Simulation summary

[DD-r2SCANH with spin-orbit coupling] Pb2CdWO6 (space group Fm-3m): Eg^dir − Eg (DD-r2SCANH) = 0.25 eV
[r²SCAN] SrCaRh4B4 (space group No. 22): magnetic moment per atom = 0.0 μB per atom
[HSE06+D3] Pb5S2Br6 (space group C2/m): heat of formation = -0.8 eV per atom
[r²SCAN] LuAlF6 (space group No. 225): G = 49 GPa, elastic modulus = 126 GPa
[HSEsol] CsLuI4 (space group No. 88): calculated electronic band gap = 4.9 eV
[HSE06] KH2AsO2 (space group No. 44): mean atomic volume = 16 Å³ per atom
[PBE] ScVNiAl (space group F-43m): D_calc = 4.94 g/cm³, energy relative to the most stable decomposition products = 208 meV/atom, energy of cohesion = 4.69 eV per atom, DOS at EF = 0.08 per eV per atom
[PBE] Rb3BO3 (space group No. 167): heat of formation = -1.8 eV per atom
[r2SCAN+U] CaMnTeO6 (space group No. 182): mean atomic volume = 13 Å³ per atom
[PBE0] Rb2LiTlF6 (space group No. 225): calculated electronic band gap = 6.3 eV
[HSEsol] stannite Cu2HgSiTe4 (space group I-42m): magnetic moment per atom = 0.0 μB per atom
[r2SCAN+rVV10] NiMnSe3 (space group No. 14): calculated electronic band gap = 0.2 eV
[r²SCAN] Pd6Sn2Ge (space group P-62m), no spin: G = 41 GPa, elastic modulus = 112 GPa
[r2SCAN+D3] MgVO2(OH)2 (space group No. 18): heat of formation = -2.2 eV per atom
[r²SCAN] KLiIn (space group I-42m): mean atomic volume = 31 Å³ per atom
[PBE] TmNi2Si2 (space group I4/mmm) (remark: 4f moments left out): magnetic moment per atom = 0.0 μB per atom
[r²SCAN] Ba3SnRe2O9 (space group No. 123): mean atomic volume = 14 Å³ per atom
[r2SCAN+rVV10] AgSbP2S6 (space group P-31c): E_exfol = 15.4 meV Å⁻²
[HSE06 with spin-orbit coupling] Li4BaSrTe4 (space group No. 10): Eg,dir − Eg (HSE06+SOC) = 0.04 eV, HSE06 band gap reduction due to spin-orbit coupling = 0.29 eV
[r2SCAN+U] Li2NiCoO4 (space group No. 10): D_calc = 4.97 g/cm³, energy relative to the most stable decomposition products = 10 meV/atom
[r2SCAN+rVV10] YMn2O5(OH) (space group No. 4): magnetic moment per atom = 0.0 μB per atom
[r2SCANh] defect chalcopyrite CdAl2S4: calculated electronic band gap = 4.0 eV; vs measured: band gap = 4.2 eV (tetragonal, approximate)
[r2SCAN+rVV10] HoO(OH) (space group No. 31): D_calc = 7.31 g/cm³, energy relative to the most stable decomposition products = 47 meV/atom
[r2SCAN+rVV10] HgGaAlTe4 (space group No. 82): mean atomic volume = 32 Å³ per atom